First-principles data

- tetragonal W2TaTi in P4mm, W_Ti^{0} defect, 32-site supercell, all Δμ = 0 relative to the elemental phases: PBEsol formation energy -0.52 eV
- La2PtAu3Al4 in P-4m2, neutral Au-on-La antisite, 30-atom cell, from the pure elements: TM (remark: doubtful: it includes the strain energy of another functional's geometry) formation energy 3.70 eV
- cubic Cr4GeSe8 in F-43m, Se_i^{0} defect, 26-site supercell, all Δμ = 0 relative to the elemental phases: PET-OMat-S (machine-learned potential) formation energy 1.49 eV
- trigonal plutonium(III) oxysulfide (Pu2O2S) in P-3m1, H_i^{0} defect, 30-site supercell, all Δμ = 0 relative to the elemental phases: r2SCAN (remark: doubtful: it includes the strain energy of another functional's geometry) formation energy -0.39 eV